First-principles data

single aluminum adatom on the fluorine-terminated (111) surface of silicon (one fluorine atom per top-layer atom)
functional: r²SCAN+rVV10
remark: may depend on the cell and k-mesh; an idealized termination
minimum adatom–F distance in the ground-state adsorption geometry: 2.05 Å
adsorption height at the most stable site, measured from the clean surface's topmost atom: 1.28 Å
abs(ms) of the adatom from Hirshfeld partitioning, lowest-energy adsorption site: 0.00 Bohr magnetons